formula & symmetry & case & method & result \\
\hline
HfTiB2 & P4/mmm & on the lattice of HfTiC2 & DFT-PBEsol & N(E) within ~0.2 eV of E$_F$ 0.501 states/eV per atom; mean Fermi speed 6.689 10⁵ m/s; intraband plasma frequency ω$_p$ (isotropic average) 7.439 eV; intraband plasma energy for polarisation parallel to the basal plane 7.399 eV; Drude plasma frequency for light polarized along c 7.520 eV; ⟨ρλ⟩ (orientational average) 6.194 10⁻¹⁶ Ω m² \\
potassium hexafluoronickelate(IV) & #225 & - & PET-OMat-S (machine-learned potential) & cell volume per atom 15.6 Å3/atom \\